PBE0 run on Ge₂SbScSe₅ (space group P3m1) finished: computed E_g = 1.53 eV
HSE06@PBE run on ordered Sn₀.₂₅Si₀.₇₅O₂ (space group Fmm2) finished: computed E_g = 5.45 eV